{"formula": "Bi2Ca2SrBaO", "sg": "I4mm", "xc": "DFT (PBEsol)", "elastic Debye temperature [K]": 225.3}